First-principles data

Within DFT (LDA), Ca2 Cd1 I6 (space group C2/m, No. 12) is found to have a bulk modulus of 17 GPa. Sb1 Ti1 Zn1 (space group P4/nmm, No. 129) was studied in PET-OMat-S (machine-learned potential), where its bulk modulus equals 75 GPa. ordered ZnSiP1.5Sb0.5 (space group C2, No. 5) was studied in DFT-PBEsol, where its bulk modulus equals 81 GPa. Within PET-OMAD-S (machine-learned potential), 4H-SiC (space group P63mc) is found to have a bulk modulus of 213 GPa. When SiC (P63mc) is measured, the bulk modulus is 220 GPa (4H, 300 K).